Simulation summary

| Formula | Functional | Remark | Spin moment of Cu [μB] |
|---|---|---|---|
| orthorhombic CuGeO<sub>3</sub> | revPBE | it relaxed far from the starting structure | 0.56 |